First-principles data

Formula & Symmetry & System & Theory & Remark & Result \\
\hline
initially bare Si$_{0.5}$Ge$_{0.5}$(100)-p(2×2) with buckled dimers after adsorption of 13.1 O per nm² & - & cell area 1.23 nm² & r2SCAN+rVV10 & a rebuilt layer, which a real surface needn't reach; from a provisional projection; one random arrangement of the alloy & pre-modification mean ICOHP of the Ge-Ge back bonds that survive, at surface Ge that becomes bonded to 1 added O -4.64 eV; ICOHP_avg,after of retained Ge–Ge back bonds for surface Ge coordinated by 1 added O -4.81 eV \\
titanium aluminum nitride Ti$_{2}$AlN & P6$_{3}$/mmc, #194 & vacancy-assisted germanium migration, substitutional on the Al site, paired with V_Al & PBEsol on r2SCAN geometries & not checked against measurements & solute–vacancy binding enthalpy at 0 K (positive when the pair is bound) 0.19 eV \\
clean (110) surface of tantalum & - & surface Ta atom (bonded to 10 Ta, and to N of the adsorbate; 0.4 Å above the adsorbate-free surface's top heavy atom) beside intact adsorbed SiMe3(NHSiMe3), θ = 0.81 nm⁻² & r2SCAN on r2SCAN+rVV10 geometries & - & Bader effective charge of tantalum in the ground state 0.19 e; net Bader charge of the core-ionized tantalum atom, core-hole charge included -0.49 e \\
N on O's site with added F near the interface of amorphous SiO2 on amorphous InGaZnO4 (model 2) & - & 3.5 Å into the amorphous InGaZnO4 from interface 1 & TASK & one site in one model; includes a wider rearrangement of the stack; an unsure charge correction; its depth differs with its charge; the same calculation in HSE06 missed its lab check & E(+4/-2) − E$_{V}$, with E$_{V}$ of amorphous InGaZnO$_{4}$ 1.33 eV \\
reaction HCOOH* → HCO* + OH* on Ir(211) precovered with 1.6 (MeCp) per nm² & - & A = 1.82 nm² & optB88-vdW//rev-vdW-DF2 & not checked against measurements & reaction energy for separately adsorbed reactants and products -0.85 eV \\
single Cl atom on a pristine freestanding 1H-MoS$_{2}$ monolayer & - & at the top of the permeation barrier & RPBE-D3(0) on r2SCAN+rVV10 geometries & bonds of the sheet break open; new bonds form within the sheet & total spin magnetic moment 1 Bohr magnetons \\
Os & P6$_{3}$/mmc, #194 & $\mathrm{N_{i}}$, ground-state configuration, N adjacent to 4 Os & r2SCAN meta-GGA & - & lowest of the three local vibrational mode energies of N (host atoms fixed) 91 meV; intermediate ħω of the three localized N modes in a rigid host lattice 91 meV; highest vibrational mode energy ħω of N (host atoms fixed) 113 meV \\
wurtzite AlN & P6$_{3}$mc, #186 & $\mathrm{N_{i}}$, charge -3, Cs symmetry, local vibrational mode: the only one found about its light atoms, mainly a stretch of Al-N & PBEsol at r2SCAN's lattice & - & harmonic frequency 944 cm-1 \\